Calculated properties

[rev-vdW-DF2 with HSE06 band edges] α-Si3N4 in P31c, Ta on Si's site, on the 6c site with 4 N neighbours at a mean 1.74 Å, with the pure elements as reservoirs (remark: not checked against measurements): formation energy with Fermi level in mid gap = 2.54 eV, most stable charge with Fermi level in mid gap = 1 e
[rev-vdW-DF2//PBE0-D3(BJ)] the gas-phase reaction SiH2I2 → SiHI2 + H (remark: not checked against measurements): reaction enthalpy at 298 K = 346.4 kJ/mol
[rev-vdW-DF2//PBE0-D3(BJ)] gas-phase reaction CH3CH2CH2N(CH3)CH3 → CH3N(CH2)CH3 + C2H5 (remark: not checked against measurements): reaction enthalpy at 298 K = 314.1 kJ/mol
[transition-state theory on ωB97M-V//r2SCAN+rVV10] a-SiO2 with a surface OH coverage of 4.1 per nm², (cyclopentadienyl)tris(dimethylamido)hafnium adsorbed on a full inhibitor layer of (dimethylamino)trimethylsilane (bound by SiMe3(NMe2) + H* → SiC3H9* + C2H7N; 2.8 per nm²), less one molecule per cell,, 1.45 nm² cell (remark: not checked against measurements; one patch of a glass that a learned potential made; the slab has a lower form; with estimated vibrations): Arrhenius activation energy of molecular desorption (250 °C) = 0.74 eV, log10 of the rate constant of molecular desorption in s⁻¹ (150 °C) = 10.3, log10 of the rate constant of molecular desorption in s⁻¹ (250 °C) = 12.0
[DFT-r2SCAN] Si, interstitial N atom next to a substitutional C atom (N_i–C_Si), charge 0, C1 symmetry, local vibrational mode: the 2nd highest of 5: share of the mode's kinetic energy (on the defect's N) = 0.74, share of the mode's kinetic energy (on a Si 1.79 Å from the defect's N) = 0.11, share of the mode's kinetic energy (on a Si 1.73 Å from the defect's N) = 0.07, share of the mode's kinetic energy (on a Si 1.78 Å from the defect's N) = 0.06, share of the mode's kinetic energy (on the defect's C) = 0.02, angle of the motion from a ⟨111⟩ direction (for the defect's N) = 4 degrees
[HSE06-D3(BJ)//r2SCAN+rVV10] a-HfO2 with a surface OH coverage of 6.7 per nm², reaction [C11H19O2]* + HfCp(NMe2)3 → NMe2* + [C11H19O2]Hf(C5H5)(NMe2)2* (HfCp(NMe2)3 = (cyclopentadienyl)tris(dimethylamido)hafnium) at a full inhibitor layer of 2,2,6,6-tetramethyl-3,5-heptanedione (enol) (bound by Hthd + OH* → C11H19O2* + H2O; 1.7 per nm²), 1.19 nm² cell (remark: not checked against measurements; from a constrained structure, not a true saddle; one patch of a glass that a learned potential made): transition-state energy (relative to the separated reactants) = 3.94 eV, activation barrier (from the adsorbed state) = 4.72 eV
[DFT-r2SCAN] InAs (F-43m) with Si on 3.12% of the As sites (5.6×10²⁰ cm⁻³), periodic array of neutral dopants, at the undoped r2SCAN+rVV10 lattice (remark: not checked against measurements): mean linear lattice strain if the cell were freed = -0.030 %, linear lattice strain per dopant density = -0.55 Å³, computed change in the band gap from the dopants' lattice strain alone = 0.005 eV
[ωB97X-D3(BJ)] gaseous Rh(hfac)(C2H4)2⁺, doublet, cation of: bis(ethylene)(hexafluoroacetylacetonato)rhodium: zero-point energy = 4.874 eV
[ωB97M-V/SMD//B3LYP-D4] breaking of the Si–N bond by aqueous HF in a Si(OSiH3)2(OH)-NHSiH3 cluster representing silicon oxynitride, 3 further explicit waters, etchant at 1 mol/L, associative path (remark: this method missed its lab check): Gibbs energy of the reactant complex relative to the separated reactants (25 °C) = 28.8 kJ/mol, Gibbs energy of the first transition state relative to the separated reactants (Si-F forms and H transfer, 25 °C) = 54.0 kJ/mol, Gibbs energy of the first intermediate relative to the separated reactants (adduct, 25 °C) = 47.6 kJ/mol, Gibbs energy of the second intermediate relative to the separated reactants (adduct, 25 °C) = -3.0 kJ/mol, Gibbs energy of the third transition state relative to the separated reactants (Si-N breaks, 25 °C) = 0.5 kJ/mol, Gibbs energy of the product complex relative to the separated reactants (25 °C) = -16.4 kJ/mol
[r2SCAN + harmonic transition-state theory] germanium dangling bond back-bonded to three germanium atoms near the interface of GeO2 with Ge(001), 0.9 Å into the Ge from interface 1, total charge 0, reaction: Ge• + H2 → Ge-H + H (remark: one path at one site in one model; only H's modes are counted; no tunnelling; not checked against measurements): kinetic isotope effect on the forward rate, hydrogen over deuterium (at 125 °C) = 4.7, kinetic isotope effect on the forward rate, hydrogen over deuterium (at 400 °C) = 2.8
[DFT-r2SCAN] amorphous oxide with a metal composition of In:Ga:Zn = 2:2:1, O atom (bonded to 3 In and 1 Ga at 1.90 to 2.29 Å), defect-free, quenched sample 3 (remark: such values missed their lab check; a learned potential made the glass): quadrupole coupling C_Q of ¹⁷O = -1.45 MHz, field-gradient asymmetry η = 0.57
[transition-state theory on r2SCAN+rVV10 (no better than guessing on published processes)] W(110) (bare) against a-Si3N4 terminated by NH2 at 4.3 per nm² and NH at 4.3 per nm², initial uptake of HfCl4 after the inhibitor trichloro(propyl)silane (100 Pa; a layer with a one-molecule gap in each cell wherever it stays), precursor at 10 Pa (remark: this method missed its lab check on sticking probabilities; first steps on ideal surfaces, not a film's selectivity; one patch of a glass that a learned potential made; the slab has a lower form; this approach missed its lab check on selectivity; uptake on W(110) is rough): log10 of the uptake rate on W(110) over that on Si3N4 (150 °C) = 17.6, log10 of the uptake rate on W(110) over that on Si3N4 (250 °C) = 15.4